crystal  space group  case  theory  volume [A^3/atom]
orthorhombic V-Cr-Al compound V2Cr2Al5  Immm, no. 71  -1% isotropic strain within the (001) plane  PET-OMat-S (machine-learned potential)  13.9